{"compound": "InAlBP3", "space_group": "Imm2", "system": "(010) surface, 9.2 Å slab", "method": "DFT-r2SCAN", "E_vac − EF [eV]": 4.90}
{"compound": "NbCo3", "system": "thin film exposing the (0001) face, ~14 Å thick, outermost Co replaced by Rh", "method": "HSEsol", "E_vac − EF [eV]": 5.40}
{"compound": "BaPdIn", "space_group": "C2/m", "system": "(001) surface, 17.1 Å slab", "method": "DFT-PBEsol", "E_vac − EF [eV]": 2.32}
{"compound": "Hf2Ni4ZnIn", "system": "thin film exposing the (10-10) face, roughly 7 angstroms thick", "method": "DFT-HSE06", "E_vac − EF [eV]": 3.96}
{"compound": "SrGaSi", "space_group": "P-6m2", "system": "(11-20) surface, 4.2 Å film", "method": "DFT-r2SCAN", "E_vac − EF [eV]": 3.43}
{"compound": "Zr2Ni3CuGa2", "space_group": "P3m1", "system": "(11-20) surface, 4.1 Å film", "method": "DFT-PBEsol", "E_vac − EF [eV]": 4.39}
{"compound": "HgBi2", "space_group": "P-3m1", "system": "(10-10) surface, 7.8 Å slab", "method": "HISS+SOC", "E_vac − EF [eV]": 4.15}
{"compound": "SrNiCu2", "space_group": "R-3m", "system": "(10-10) surface, 7.1 Å slab", "method": "DFT-HSE06", "E_vac − EF [eV]": 3.44}
{"compound": "Heusler TiNi2Ga", "space_group": "Fm-3m", "system": "(110) surface, 6.2 Å film", "method": "DFT-PBEsol", "E_vac − EF [eV]": 4.28}
{"compound": "tin arsenide (SnAs)", "system": "thin film exposing the (100) face, roughly 8 angstroms thick", "method": "DFT-HSE06", "E_vac − EF [eV]": 4.60}
{"compound": "ZrCu2Sn", "space_group": "P63/mmc", "system": "(10-10) surface, 7.4 Å film", "method": "DFT-HSE06", "E_vac − EF [eV]": 3.36}
{"compound": "discandium carbide (Sc2C)", "space_group": "P-3m1", "system": "(10-10) surface, 8.5 Å slab", "method": "DFT (LDA)", "E_vac − EF [eV]": 2.03}
{"compound": "Pt4Cu5Al", "space_group": "P-1", "system": "(001) surface, 11.5 Å slab", "method": "DFT-r2SCAN", "E_vac − EF [eV]": 5.01}
{"compound": "Ti2GeSi3", "space_group": "Pmm2", "system": "(110) surface, 6.7 Å film", "method": "optPBE-vdW", "E_vac − EF [eV]": 4.09}
{"compound": "Sr3Au2Ge2", "system": "(001) film, about 14 Å thick (on the ordered crystal's own axes), with Ba for the outermost Sr", "method": "DFT-r2SCAN", "E_vac − EF [eV]": 2.46}
{"compound": "Pt3Cu4", "space_group": "I4/mmm", "system": "(100) surface, 5.5 Å slab", "method": "DFT-HSE06", "remark": "doubtful", "E_vac − EF [eV]": 5.50}
{"compound": "Mn2Ni4Zn3", "space_group": "C2/m", "system": "(001) surface, 7.4 Å film", "method": "DFT-HSE06", "remark": "doubtful", "E_vac − EF [eV]": 4.09}
{"compound": "LuNiAl2", "space_group": "Cmcm", "system": "(001) surface, 6.8 Å slab", "method": "DFT-PBEsol", "E_vac − EF [eV]": 3.99}
{"compound": "YPt2Sn", "space_group": "P63/mmc", "system": "(10-10) surface, 7.8 Å slab", "method": "DFT-HSE06", "E_vac − EF [eV]": 3.78}
{"compound": "TaNb4Si3", "space_group": "I4/mcm", "system": "(101) surface, 9.0 Å slab", "method": "DFT-PBEsol", "E_vac − EF [eV]": 4.03}
{"compound": "SrRhGe3", "space_group": "I4mm", "system": "(100) surface, 6.6 Å slab", "method": "MGGAC", "E_vac − EF [eV]": 3.82}
{"compound": "Pd2Bi", "space_group": "P-62m", "system": "(10-10) surface, 13.3 Å slab", "method": "DFT-PBEsol", "E_vac − EF [eV]": 4.45}
{"compound": "WGeAs", "space_group": "C2/m", "system": "(010) surface, 4.9 Å slab", "method": "DFT-PBEsol", "E_vac − EF [eV]": 4.67}
{"compound": "Au3In3Sn2", "system": "thin film exposing the (110) face, ~10 Å slab cut parallel to {110} of the tetragonal parent structure, with Ag occupying the outermost In sites", "method": "DFT-r2SCAN", "E_vac − EF [eV]": 4.34}